{"compound": "NiCu3", "space_group": "Pm-3m", "experimental value": "Cu0.75Ni0.25 (alloy, Fm-3m): resistivity = 30.6 μΩ cm (polycrystal, 293 K, annealed, nominal composition)", "method": "r2SCAN", "ρ(300 K) [μΩ-cm]": 3.0}
{"compound": "Mg4ZrAg", "space_group": "P4/mmm", "method": "PBEsol", "remark": "doubtful", "ρ(300 K) [μΩ-cm]": 14.3}
{"compound": "Ba2AlAu", "space_group": "Amm2", "method": "PBEsol", "ρ(300 K) [μΩ-cm]": 118.6}
{"compound": "Mo2Ru3Ag2Rh", "space_group": "Amm2", "system": "in the Mo2Ru3Ir2Rh lattice", "method": "r2SCAN", "ρ(300 K) [μΩ-cm]": 23.0}
{"compound": "AlYSn2", "space_group": "I4/mmm", "system": "in the MgYSn2 lattice", "method": "PBEsol", "ρ(300 K) [μΩ-cm]": 19.1}
{"compound": "V3CN2", "space_group": "Ima2", "method": "PBEsol", "ρ(300 K) [μΩ-cm]": 25.0}
{"compound": "SrCu2Cd", "space_group": "R-3m", "method": "PBEsol", "ρ(300 K) [μΩ-cm]": 9.9}
{"compound": "Cu7Si", "space_group": "Fm-3m", "method": "r2SCAN", "ρ(300 K) [μΩ-cm]": 6.3}
{"compound": "IrRhCu2", "space_group": "P4mm", "method": "r2SCAN", "ρ(300 K) [μΩ-cm]": 15.5}
{"compound": "TiAuZn4", "space_group": "P6/mmm", "system": "in the ZrAuZn4 lattice", "method": "PBEsol", "ρ(300 K) [μΩ-cm]": 28.1}
{"compound": "YPtP", "space_group": "P-6m2", "method": "PBEsol", "ρ(300 K) [μΩ-cm]": 30.0}
{"compound": "AuRh3", "space_group": "P-6m2", "method": "PBEsol", "ρ(300 K) [μΩ-cm]": 19.3}
{"compound": "ZrMo2N3", "space_group": "P-6m2", "system": "in the ZrNb2N3 lattice", "method": "r2SCAN", "remark": "doubtful", "ρ(300 K) [μΩ-cm]": 75.0}
{"compound": "CaAgGa2Ge", "space_group": "I4mm", "method": "r2SCAN", "ρ(300 K) [μΩ-cm]": 19.2}
{"compound": "Ti2MoZn3", "space_group": "P4/mmm", "method": "PBEsol", "remark": "doubtful", "ρ(300 K) [μΩ-cm]": 28.0}
{"compound": "BaLaHf2O5", "space_group": "P4/mmm", "method": "PBEsol", "ρ(300 K) [μΩ-cm]": 82.4}